Simulation summary

Crystal  System  Theory  Remark  Result
w-aluminum nitride  substitutional P on the N site (P<sub>N</sub>), charge +4  r2SCAN  such values missed their lab check; metastable, as the same atoms form a lower defect; an unsure alignment  initial-state N 1s core-level shift ΔE<sub>B</sub> with respect to the perfect crystal for the atom at 3.5 Å from the defect centre 1.86 eV; initial-state N 1s core-level shift ΔE<sub>B</sub> with respect to the perfect crystal for the atom at 3.6 Å from the defect centre 1.89 eV; initial-state N 1s core-level shift ΔE<sub>B</sub> with respect to the perfect crystal for the atom at 4.6 Å from the defect centre 2.69 eV
h-boron nitride  substitutional C on the B site adjacent to a missing B atom (C<sub>B</sub>–V<sub>B</sub>), at the measured lattice, charge -2  r2SCAN  such values missed their lab check  initial-state N 1s core-level shift ΔE<sub>B</sub> with respect to the perfect crystal for the atom at 1.5 Å from the defect centre -2.75 eV; initial-state N 1s core-level shift ΔE<sub>B</sub> with respect to the perfect crystal for the atom at 1.7 Å from the defect centre -3.16 eV; initial-state N 1s core-level shift ΔE<sub>B</sub> with respect to the perfect crystal for the atom at 1.9 Å from the defect centre -4.69 eV; initial-state N 1s core-level shift ΔE<sub>B</sub> with respect to the perfect crystal for the atom at 2.5 Å from the defect centre -1.52 eV; initial-state N 1s core-level shift ΔE<sub>B</sub> with respect to the perfect crystal for the atom at 2.8 Å from the defect centre -2.36 eV; initial-state N 1s core-level shift ΔE<sub>B</sub> with respect to the perfect crystal for the atom at 3.0 Å from the defect centre -2.06 eV